crystal; symmetry; theory; density of states at the Fermi level [per eV per atom]
tetragonal La2CoZnN; P4/mmm; r2SCAN meta-GGA; 0.49
tetragonal Ca2YMgO; P4/mmm; r2SCAN meta-GGA; 0.39
RbPaPo3; P63/mmc; r2SCAN+rVV10; 0.17
tetragonal LaRhGeSi2; I4mm; r2SCAN meta-GGA; 0.33
Ba2Zn5Si; Cmcm; r2SCAN meta-GGA; 0.55
monoclinic CaFe5As3; P21/m; r2SCAN meta-GGA; 0.40
orthorhombic FeCoIr4; Cmc21; r2SCAN meta-GGA; 0.99
hexagonal PrCo3Ga2; P6/mmm; r2SCAN meta-GGA; 0.63
orthorhombic ZrZn4; Imma; r2SCAN meta-GGA; 0.40
TaSe2; P-1; r2SCAN+rVV10; 0.28
NiIr5; Amm2; r2SCAN meta-GGA; 1.02
tetragonal WCrPt14; P4/mmm; r2SCAN meta-GGA; 0.95
SrAu2Si2; I4/mmm; r2SCAN meta-GGA; 0.41
tetragonal LaSc2In2; P4/mbm; r2SCAN meta-GGA; 0.86
tetragonal Y3Pd12Ga; P4/mmm; r2SCAN meta-GGA; 0.57
monoclinic FeNiAs; Pm; r2SCAN meta-GGA; 0.29
monoclinic Y6PS5; C2/m; r2SCAN meta-GGA; 0.39
ScAg2Zn10; Fmmm; r2SCAN meta-GGA; 0.39
tetragonal La4PdIn3; P4/mmm; r2SCAN meta-GGA; 0.71
Y5In4Al; P4/mmm; r2SCAN meta-GGA; 0.43
hexagonal ZnHf3N2; P63/mmc; r2SCAN meta-GGA; 0.53
tetragonal Sc3Ge; P42/n; r2SCAN meta-GGA; 0.93
monoclinic La4SnAsS2; P2/m; r2SCAN+rVV10; 0.34
monoclinic Sc2RhSi2; C2/m; r2SCAN meta-GGA; 0.50
orthorhombic TiRh2Al8; Immm; r2SCAN meta-GGA; 0.28
Mg14MnBi; P-6m2; r2SCAN meta-GGA; 0.42
hexagonal Rb3NaIr2O9; P63/mmc; r2SCAN meta-GGA; 0.56
rhombohedral Bi3Sb; R3m; r2SCAN+rVV10; 0.061
orthorhombic V2FeGe; Ama2; r2SCAN meta-GGA; 0.58
monoclinic SrBiMn2O6; Cm; r2SCAN+U; 0.11
orthorhombic HfV3B4; Pmm2; r2SCAN meta-GGA; 0.29
tetragonal La2ScSn; P4/mmm; r2SCAN meta-GGA; 1.22